Calculated properties

[HSE06] Th3P4 in I-43d, Si substituting for P, 1 in 16: calculated E_gap (HOMO-LUMO) = 0.000 eV